* ordered Mg0.25Zn0.75O (#121), +1% uniaxial deformation along [100]: rigid-ion Morse (force field) elastic strain energy 0.160 meV/atom, stress along the uniaxial loading direction (positive for tension) 0.445 GPa
* Cs2Li3At5 (C2/m), +2.4% biaxial strain in the (100) plane: PBEsol elastic strain energy 1.901 meV/atom, avg. in-plane stress (+ = tension) 0.307 GPa
* scheelite-type strontium molybdate(VI) (#88), +0.75% equibiaxial strain in (001): PET-MAD-S 1.6 (machine-learned potential) elastic strain energy 0.669 meV/atom, avg. in-plane stress (+ = tension) 0.988 GPa
* GeSi3 (Pmmn), -1.5% biaxial strain in the (001) plane: LDA elastic strain energy 4.886 meV/atom, avg. in-plane stress (+ = tension) -2.592 GPa
* ordered Al0.8Ga0.2N (#71), -3.6% equibiaxial strain in (001): PET-OMAD-S+D3(BJ) (machine-learned potential) elastic strain energy 46.67 meV/atom, avg. in-plane stress (+ = tension) -26.64 GPa
* 4H-zinc monosulfide (#186), +1.6% uniaxial deformation along [0001]: PBEsol elastic strain energy 1.747 meV/atom, stress along the uniaxial loading direction (positive for tension) 1.960 GPa
* hexagonal close-packed aluminium, +1.6% uniaxial deformation along [0001]: HSE06 (remark: doubtful) elastic strain energy 1.952 meV/atom
* ordered MgSn0.5Ge0.5N2 (#31), -1.5% uniaxial deformation along [100]: SCAN+rVV10 elastic strain energy 2.257 meV/atom, stress along the uniaxial loading direction (positive for tension) -3.692 GPa
* Janus SnSSe (#156), +3% uniaxial deformation along [11-20]: r2SCAN+D3(BJ) elastic strain energy 6.909 meV/atom, stress along the uniaxial loading direction (positive for tension) 2.939 GPa
* ordered AlP0.75As0.25 (#115), +0.8% uniaxial deformation along [100]: r²SCAN elastic strain energy 0.549 meV/atom, stress along the uniaxial loading direction (positive for tension) 1.047 GPa
* Ag1 Cu1 Se4 Si1 Zn1 (#82), +0.5% equibiaxial strain in (100): r²SCAN elastic strain energy 0.251 meV/atom, avg. in-plane stress (+ = tension) 0.349 GPa
* CsRbLa2O4 (P-6m2), +1.5% biaxial strain in the (0001) plane: TM elastic strain energy 4.804 meV/atom, avg. in-plane stress (+ = tension) 2.691 GPa
* ordered In0.5Ga0.5S (#11), +1.6% equibiaxial strain in (010): MACE-MPA-0 (machine-learned potential) elastic strain energy 1.159 meV/atom, avg. in-plane stress (+ = tension) 0.376 GPa
* ordered Mg0.6Zn0.4O (#166), +0.8% equibiaxial strain in (0001): GAM elastic strain energy 1.047 meV/atom, avg. in-plane stress (+ = tension) 2.633 GPa
* Pt2SeS (Fmmm), -2.25% uniaxial strain along [100], other dimensions held: PBEsol elastic strain energy 5.882 meV/atom, stress along the uniaxial loading direction (positive for tension) -4.294 GPa
* Ag2CdGeSe3Te (Cm), +1.6% biaxial strain in the (010) plane, other dimensions held: PBEsol elastic strain energy 4.906 meV/atom, avg. in-plane stress (+ = tension) 1.764 GPa